First-principles data

- W (tungsten) (Im-3m, No. 229), pair of O atoms occupying interstitial sites, supercell of 108 sites, d(O–O) = 2.11 Å, 2 host neighbors in common, CN(O–W) = 4 each: RPBE on rescaled r²SCAN geometries (remark: not checked against measurements; the interaction reaches far, so further shells and periodic images may matter) pair binding energy (positive when binding is favorable) 0.669 eV